DFT results

NaSbTe2 (space group P4mm) / PBEsol / enthalpy of formation: -0.39 eV atom⁻¹
RuPt2AgAl2 (space group P-4m2) / mBEEF / enthalpy of formation: -0.28 eV atom⁻¹
Sr2Ni3 intermetallic (space group Immm) / PBEsol / enthalpy of formation: 0.01 eV atom⁻¹
Ba2Sb2O5 (space group P21/c) / MACE-MPA-0 (machine-learned potential) / enthalpy of formation: -2.17 eV atom⁻¹
full-Heusler Ba2AuSb / r²SCAN+SOC / enthalpy of formation: -1.09 eV atom⁻¹
LiBaP (lithium barium phosphide) (space group P63/mmc) / PET-MAD-S 1.6 (machine-learned potential) / enthalpy of formation: -1.13 eV atom⁻¹
LiAuAs2 (lithium gold arsenide) (space group C2/m) / PBEsol / enthalpy of formation: -0.22 eV atom⁻¹
Co6SiGe2 (space group P-62m) / optB88-vdW / enthalpy of formation: -0.14 eV atom⁻¹